DFT results

Q: What does PBE+U give for GdCdZn₁₀ intermetallic [Imma]?
A: The lattice constant a is 10.66 Å, the lattice constant b is 10.79 Å and the lattice constant c is 7.015 Å.